{"compound": "amorphous indium gallium oxide with an atomic In:Ga ratio of 3:1", "system": "metal with a share of the trapped electrons at interstitial H (charge -1; with two electrons trapped on metals)", "method": "LAK on r2SCAN geometries", "remark": "such values missed their lab check, which had only other elements; a learned potential made the glass; most sites may ionize in a larger cell; some sites aren't minima in HSE06; most sites include a lasting rearrangement of the glass; most sites are probably less stable than at charge +1", "size of the quadrupole coupling C_Q of ¹¹⁵In (mean over 48 sites where that is In) [MHz]": 271, "size of the quadrupole coupling C_Q of ¹¹⁵In (lowest of 48 sites where that is In) [MHz]": 58, "size of the quadrupole coupling C_Q of ¹¹⁵In (highest of 48 sites where that is In) [MHz]": 559, "scatter (1σ) of the size of the quadrupole coupling C_Q of ¹¹⁵In (over 48 sites where that is In) [MHz]": 101, "size of the quadrupole coupling C_Q of ¹¹⁵In (mean over the 11 sites where it's bonded to 3 O) [MHz]": 355, "size of the quadrupole coupling C_Q of ¹¹⁵In (mean over the 24 sites where it's bonded to 4 O) [MHz]": 266}
{"compound": "In-Ga-Zn oxide (amorphous, 3:2:1 metal atomic ratio)", "system": "nearest metal to an H on metal at an O vacancy holding one H (charge +1)", "method": "HSE06 on r2SCAN geometries", "remark": "such values missed their lab check, which had only other elements; a learned potential made the glass; some sites include a lasting rearrangement of the glass", "size of the quadrupole coupling C_Q of ¹¹⁵In (mean over 10 sites where that is In) [MHz]": 224, "size of the quadrupole coupling C_Q of ¹¹⁵In (lowest of 10 sites where that is In) [MHz]": 83, "size of the quadrupole coupling C_Q of ¹¹⁵In (highest of 10 sites where that is In) [MHz]": 352, "scatter (1σ) of the size of the quadrupole coupling C_Q of ¹¹⁵In (over 10 sites where that is In) [MHz]": 102, "size of the quadrupole coupling C_Q of ¹¹⁵In (mean over the 4 sites where it's bonded to 4 O and 1 H) [MHz]": 197, "size of the quadrupole coupling C_Q of ¹¹⁵In (mean over the 6 sites where it's bonded to 5 O and 1 H) [MHz]": 242}
{"compound": "amorphous In-Ga-Zn oxide (In:Ga:Zn = 5:1:6)", "system": "metal with a share of the trapped electrons at an O vacancy holding one H (charge -1; with two electrons trapped on metals)", "method": "HSE06 on r2SCAN geometries", "remark": "such values missed their lab check, which had only other elements; a learned potential made the glass; most sites may ionize in a larger cell; some sites aren't minima in HSE06; some sites include a lasting rearrangement of the glass; most sites are probably less stable than at charge +1", "size of the quadrupole coupling C_Q of ¹¹⁵In (mean over the 11 sites where it's bonded to 4 O) [MHz]": 251}